## monoclinic HfO2 (P21/c, #14), aluminum–aluminum defect pair (AlHf–AlHf), net spin 1 μB at charge +1 and 0 μB at charge 0
r²SCAN results
remark: the same atoms are lower as another defect; such values missed their lab check
effective vibrational energy ħΩ of the charge +1 state along the +1/0 configuration coordinate: 24 meV
Franck–Condon energy EFC in final charge state 0, from the ground-state geometry of initial charge state +1: 1.21 eV
mean number of phonons emitted (Huang–Rhys factor) on relaxing in charge state 0 from the charge +1 geometry: 35
effective vibrational energy ħΩ of the charge 0 state along the +1/0 configuration coordinate: 29 meV
emission linewidth at 0 K for electron capture by the +1 charge state: 0.56 eV

## cubic In2O3, nitrogen–hydrogen defect pair (N_{O}–H_{i}), net spin 1 μB at charge +1 and 0 μB at charge 0, in a metastable form at charge +1
r²SCAN results
remark: one charge is never the lowest (negative U); such values missed their lab check
effective vibrational energy ħΩ of the charge +1 state along the +1/0 configuration coordinate: 27 meV
Franck–Condon energy EFC in final charge state 0, from the ground-state geometry of initial charge state +1: 0.71 eV
mean number of phonons emitted (Huang–Rhys factor) on relaxing in charge state 0 from the charge +1 geometry: 18
effective vibrational energy ħΩ of the charge 0 state along the +1/0 configuration coordinate: 33 meV
emission linewidth at 0 K for electron capture by the +1 charge state: 0.44 eV